{"formula": "gamma-InSe", "sg": "R3m", "case": "Si on Se's site, on the 3a site with 3 In neighbours at a mean 2.65 Å", "xc": "r2SCAN+rVV10", "remark": "this charge state isn't settled", "nearest-neighbour Si–In distance, charge state 0 [Å]": 2.53, "Si displacement from the ideal lattice site, charge state 0 [Å]": 0.11}
{"formula": "cod adsorbed on Rh(211)", "case": "cod: 1,5-cyclooctadiene", "xc": "r2SCAN+rVV10//rev-vdW-DF2", "remark": "the same calculation in rev-vdW-DF2 missed its lab check; the slab's lower magnetic state isn't used", "E_ads (negative if bound) [eV]": -3.17, "reaction energy of formation from gaseous CH4 and gaseous H2 [eV]": 6.04}
{"formula": "Cl/Si(001)-(2×1) surface", "case": "reaction GeCl2(g) + Cl* → GeCl3* (insertion in a surface bond) at a surface Si atom, cell area 2.36 nm²", "xc": "HSE06-D3(BJ)//r2SCAN+rVV10", "remark": "not checked against measurements", "adsorption energy prior to reaction (negative values indicate binding) [eV]": -0.44, "energy change on forming the product from the separated reactants [eV]": -0.48}
{"formula": "α-quartz SiO2", "sg": "P3221", "case": "pair made of germanium on the silicon site and a native oxygen interstitial (Ge_Si–O_i), charge +1, spin 1/2, about C1 symmetry, nucleus: Ge with 4 O at 1.69 to 1.93 Å, part of the defect, 1.93 Å from the atom with the most spin", "xc": "DD-PBE0 on HSE06 geometries", "remark": "the isotropic part lacks core polarization", "isotropic ⁷³Ge hyperfine constant [MHz]": 3.16, "⁷³Ge axial hyperfine parameter b (defined by A∥ = a + 2b) [MHz]": -0.10}
{"formula": "a-InGaZnO4 model prepared by cooling at 3 K/ps", "case": "Ga atom (bonded to 4 O; 3.60 Å from the defect) at an O vacancy (charge 0; the missing O was bonded to 2 In, 1 Ga and 1 Zn; nearest metals Zn at 1.5 Å, In at 1.9 Å, Ga at 2.1 Å, In at 3.0 Å and Ga at 3.6 Å)", "xc": "HSE06 on r2SCAN geometries", "remark": "such values missed their lab check; a learned potential made the glass; includes a lasting rearrangement of the glass", "⁷¹Ga NMR quadrupolar coupling parameter C_Q [MHz]": 20.3}
{"formula": "dissociative attachment process e + GeH(OH)3 → H + Ge(OH)3⁻ in the gas phase", "xc": "PBE0-D3(BJ)//ωB97X-D3(BJ)", "remark": "not checked against measurements", "thermodynamic threshold energy at 0 K [eV]": 0.98}
{"formula": "amorphous HfO2 with 6.7 OH per nm²", "case": "reaction [C5H7O2]* + Hf(OtBu)4 → OtBu* + [C5H7O2]Hf(OtBu)3* (Hf(OtBu)4 = tetrakis(tert-butoxo)hafnium) at a full inhibitor layer of acetylacetone (enol) (bound by Hacac + OH* → C5H7O2* + H2O; 3.3 per nm²), 1.19 nm² cell, gas at 10 Pa", "xc": "transition-state theory on ωB97M-V//r2SCAN+rVV10", "remark": "not checked against measurements; a higher saddle may lie on the way; an unconfirmed saddle; one patch of a glass that a learned potential made; with estimated vibrations", "log10 of the probability of reaction per gas-surface collision at 250 °C": -32.7}
{"formula": "breakdown of Al(CH2CHCH2)(CH3)2 already adsorbed on Al/Ir-terminated IrAl(110) into Al(CH3)2* and CH2CHCH2*", "xc": "harmonic transition-state theory on RPBE//rev-vdW-DF2", "log10(kf/s⁻¹) at 200 °C": 7.9, "log10(kf/s⁻¹) at 300 °C": 8.8, "log10(kf/s⁻¹) at 400 °C": 9.5, "base-10 logarithm of the per-site reverse rate constant in s⁻¹ at 300 °C and unit coverages": 3.9, "log10 of the reactive sticking coefficient at 300 °C": -0.4}